When tetragonal Cr1 Fe2 Ni5 [I4/mmm, #139] is calculated with r2SCAN (remark: doubtful: it relaxed to a cell whose proportions differ from the given one's by over 8%), the elastic constant C$_{13}$ is 160.9 GPa, the elastic constant C$_{33}$ is 242.2 GPa, the elastic constant C$_{44}$ is 127.9 GPa, the highest spin moment of any atom is 3.204 Bohr magnetons, the ν (Hill average) is 0.300 and the aggregate compressional wave velocity V$_P$ is 5.858 km s⁻¹.

We ran PBEsol on tetragonal C2 Fe2 Sm1 [I4/mmm, #139] and found that its elastic constant C$_{13}$ is 93.21 GPa, its elastic constant C$_{33}$ is 201.5 GPa, its elastic constant C$_{44}$ is 64.68 GPa, its highest spin moment of any atom is 5.492 Bohr magnetons, its ν (Hill average) is 0.240 and its aggregate compressional wave velocity V$_P$ is 5.653 km s⁻¹.

When CoPtAg2Al4 [P4mm] is calculated with r2SCAN, the elastic constant C$_{13}$ is 119.5 GPa, the elastic constant C$_{33}$ is 148.5 GPa, the elastic constant C$_{44}$ is 66.51 GPa, the highest spin moment of any atom is 0.982 Bohr magnetons, the orbital moment m$_{orb}$ of the most strongly magnetic element is 0.025 Bohr magnetons and the ν (Hill average) is 0.337.

We ran PBEsol on tetragonal Al3 As2 P1 [I-4m2, #119] and found that its elastic constant C$_{13}$ is 58.24 GPa, its elastic constant C$_{33}$ is 113.7 GPa, its elastic constant C$_{44}$ is 53.69 GPa, its ν (Hill average) is 0.272, its Vickers hardness (empirical model) is 6.253 GPa and its aggregate compressional wave velocity V$_P$ is 6.346 km s⁻¹.

When Cd3HgSSe3 [P3m1] is calculated with r2SCAN, the elastic constant C$_{13}$ is 38.36 GPa, the elastic constant C$_{33}$ is 84.98 GPa, the elastic constant C$_{44}$ is 12.38 GPa, the ν (Hill average) is 0.373, the aggregate compressional wave velocity V$_P$ is 3.503 km s⁻¹ and the polycrystalline shear wave velocity is 1.579 km s⁻¹.

When trigonal Co1 In3 Ni2 [P-3m1, #164] is calculated with r2SCAN, the elastic constant C$_{13}$ is 74.18 GPa, the elastic constant C$_{33}$ is 232.3 GPa, the elastic constant C$_{44}$ is 41.59 GPa, the highest spin moment of any atom is 1.537 Bohr magnetons, the ν (Hill average) is 0.325 and the aggregate compressional wave velocity V$_P$ is 4.520 km s⁻¹.

We ran PBEsol on hexagonal Fe6 Mn1 Pt1 [P-6m2, #187] (remark: doubtful) and found that its elastic constant C$_{13}$ is 93.48 GPa, its elastic constant C$_{33}$ is 492.9 GPa, its elastic constant C$_{44}$ is 145.6 GPa, its highest spin moment of any atom is 2.045 Bohr magnetons, its ν (Hill average) is 0.223 and its aggregate compressional wave velocity V$_P$ is 6.221 km s⁻¹.

We ran PBEsol on ScMn2Zn4 [I4/mmm] (remark: not the ground state) and found that its elastic constant C$_{13}$ is 40.89 GPa, its elastic constant C$_{33}$ is 141.2 GPa, its elastic constant C$_{44}$ is 50.38 GPa, its highest spin moment of any atom is 2.683 Bohr magnetons, its ν (Hill average) is 0.229 and its aggregate compressional wave velocity V$_P$ is 4.924 km s⁻¹.

When MoSi2-type HfPd$_2$ is calculated with r2SCAN, the elastic constant C$_{13}$ is 131.4 GPa, the elastic constant C$_{33}$ is 259.1 GPa, the elastic constant C$_{44}$ is 65.79 GPa and the ν (Hill average) is 0.373.

We ran PBEsol on Mn2Pd4InBi [R-3m] and found that its elastic constant C$_{13}$ is 100.6 GPa, its elastic constant C$_{33}$ is 182.7 GPa, its elastic constant C$_{44}$ is 22.40 GPa, its highest spin moment of any atom is 4.022 Bohr magnetons, its ν (Hill average) is 0.427 and its aggregate compressional wave velocity V$_P$ is 3.864 km s⁻¹.

We ran r2SCAN on hexagonal Co1 Mn1 P1 [P-62m, #189] (lattice parameters set to MnRhP values) and found that its elastic constant C$_{13}$ is 31.25 GPa, its elastic constant C$_{33}$ is 173.3 GPa, its elastic constant C$_{44}$ is 41.07 GPa, its highest spin moment of any atom is 3.865 Bohr magnetons, its ν (Hill average) is 0.134 and its aggregate compressional wave velocity V$_P$ is 4.387 km s⁻¹.

We ran r2SCAN on CuPt4Ni3 [I4/mmm] and found that its elastic constant C$_{13}$ is 189.8 GPa, its elastic constant C$_{33}$ is 278.6 GPa, its elastic constant C$_{44}$ is 124.4 GPa, its highest spin moment of any atom is 1.011 Bohr magnetons, its ν (Hill average) is 0.322 and its aggregate compressional wave velocity V$_P$ is 4.676 km s⁻¹.